{"compound": "CaHg2Se2S", "space_group": "Cmc21", "method": "r2SCAN+rVV10", "crystal density [g cm⁻³]": 5.90, "energy above the lowest-energy combination of other phases [meV/atom]": 179, "cohesive energy per atom [eV atom⁻¹]": 2.85}
{"compound": "trigonal SrSiTeO₆", "space_group": "P312, trigonal", "method": "HSE06 hybrid DFT", "computed direct gap E_g^dir [eV]": 5.69, "computed band gap in the presence of spin-orbit coupling [eV]": 5.50}
{"compound": "cubic LiMgPdSb", "space_group": "F4̄3m, cubic", "method": "DFT (PBEsol)", "crystal density [g cm⁻³]": 6.36, "energy above the lowest-energy combination of other phases [meV/atom]": 54, "density of states at the Fermi energy [per eV per atom]": 0.13}
{"compound": "monoclinic RbAsCl₄", "space_group": "P2₁/c, monoclinic", "method": "r2SCAN+rVV10", "crystal density [g cm⁻³]": 2.74, "energy above the lowest-energy combination of other phases [meV/atom]": 50, "cohesive energy per atom [eV atom⁻¹]": 2.87}
{"compound": "orthorhombic Cu₂GeSe₂S", "space_group": "Imm2, orthorhombic", "method": "HSE06 hybrid DFT", "volume per atom [Å^3/atom]": 21}
{"compound": "monoclinic LaIn₇Se₂₀", "space_group": "Cm, monoclinic", "system": "(001) surface plane", "method": "r2SCAN+rVV10", "surface energy per unit area [J m⁻²]": 0.2}
{"compound": "orthorhombic silver indium sulfide", "system": "H interstitial defect", "method": "a hydrogen-like model (on r2SCAN's band mass)", "remark": "a hydrogen-like estimate", "distance of the deepest charge transition level from the closer band edge, calculated with DD-RSH-CAM [eV]": 0.02, "DD-RSH-CAM donor ionization energy of interstitial hydrogen (level below E_C) [eV]": 0.02}
{"compound": "Rb6AlSb3", "space_group": "P21/m", "method": "HSE06 hybrid DFT", "computed direct gap E_g^dir [eV]": 1.05}